Calculated properties

[r2SCAN on HSE06 geometries] wurtzite aluminium nitride (space group P6₃mc), N vacancy complexed with an Y substitutional on Al, charge 0, spin 1/2, about Cs symmetry, nucleus: N with 4 Al at 1.92 to 1.93 Å and 1 Y at 2.85 Å, 2.85 Å from the atom with the most spin: ¹⁴N nuclear quadrupole coupling constant = 0.34 MHz, site spin magnetisation (Voronoi-cell integration) = 0.055 electrons
[PBEsol on HSE06 geometries] beta-trisilicon tetranitride (space group P6₃/m), Tc substitutional on Si, charge -2, spin 1/2, about C1 symmetry, nucleus: N with 2 Si at 1.64 Å and 1 Tc at 2.05 Å, 2.05 Å from the atom with the most spin (remark: the sign means little, as η is near 1): ¹⁴N nuclear quadrupole coupling constant = -1.09 MHz
[r2SCAN on HSE06 geometries] hexagonal gallium mononitride, F interstitial complexed with a B substitutional on Ga, charge 0, spin 1/2, about Cs symmetry, nucleus: N with 3 Ga at 1.90 to 1.92 Å and 1 F at 2.00 Å, with the most spin: ¹⁴N nuclear quadrupole coupling constant = 3.84 MHz, site spin magnetisation (Voronoi-cell integration) = 0.819 electrons
[r2SCAN on HSE06 geometries] zincblende boron nitride, N vacancy complexed with a S substitutional on N, charge +1, spin 1/2, about Cs symmetry, nucleus: N with 4 B at 1.54 to 1.56 Å, 3.15 Å from the atom with the most spin, mean of 2 alike (remark: a lower, rearranged state exists): ¹⁴N nuclear quadrupole coupling constant = -0.22 MHz, site spin magnetisation (Voronoi-cell integration) = 0.021 electrons